Simulation summary

We ran ωB97M-V/SMD//B3LYP-D4 on the aqueous cleavage of the Si-N bond of Si(NH2)3-NHSiH3 (a cluster model of silicon nitride) by water (helped by H3PO4) (3 further explicit waters, etchant at 1 mol/L, associative path) (remark: this method missed its lab check) and found that its electronic energy change from the isolated reactants to intermediate 3 (adduct) is -126.0 kJ/mol and its electronic energy of the fifth transition state (Si–N bond breaking) relative to the isolated reactants is -93.3 kJ/mol. When the cleavage of the Sn–O bond of the tin silicate cluster model SnF3-OSi(OH)3 by HF2⁻ in water (extra explicit waters: 3, etchant: 1 M, path: new group binds to the metal first) is calculated with ωB97M-V/SMD//B3LYP-D4 (remark: this method missed its lab check; includes the metal's uptake of water; the metal may hold too few waters; forms with a further bridge, which can be much lower, were left out), the third-intermediate electronic energy relative to separated reactants, before bond cleavage with a new non-water group on the metal centre is -245.5 kJ/mol, the ΔE_elec of TS4 (Sn–O cleavage) vs. separated reactants is -192.8 kJ/mol and the electronic energy of the post-reactive complex measured from the reactants at infinite separation is -252.5 kJ/mol. When the silicon nitride wet-etch step in which water, aided by NH3, cleaves the Si-N bond of the model cluster Si(NH2)F2-NHSiH3 in aqueous solution (3 extra explicit H2O, [etchant] = 1 M, associative pathway) is calculated with ωB97M-V/SMD//B3LYP-D4 (remark: this method missed its lab check), the electronic energy change from the isolated reactants to intermediate 3 (adduct) is -81.1 kJ/mol, the Eel(TS4, H transfer) − Eel(separated reactants) is -78.6 kJ/mol, the electronic energy of INT4 (adduct) relative to the separated reactants is -92.3 kJ/mol, the electronic energy of transition state 5 (H transfer) vs. separated reactants is -79.5 kJ/mol, the Eel(INT5, adduct) − Eel(separated reactants) is -111.1 kJ/mol and the TS6 electronic energy relative to separated reactants (Si-N bond breaking) is -93.3 kJ/mol.